DFT-r2SCAN predicts that Sr2ZnS3 [Pnma] has an elastic constant C11 of 78.8 GPa, an elastic constant C12 of 33.3 GPa, an elastic constant C13 of 39.2 GPa, an elastic constant C22 of 106 GPa, an elastic constant C23 of 27.5 GPa and an elastic constant C33 of 88.4 GPa.

DFT-r2SCAN gives trigonal Mg1 Sc2 [P-3m1, trigonal] a mean Bader atomic volume of scandium of 20.8 Å3 and a mean Bader atomic volume of magnesium of 28.2 Å3.

DFT-r2SCAN predicts that hexagonal In3 Pd1 Pt2 Sc3 [P-62m, hexagonal] has a calculated band-gap energy (incl. SOC) of 0.00 eV.

DFT-HSE06 predicts that Cs4PaNp3S12 [Im-3m] has a calculated band gap E_g of 0.00 eV.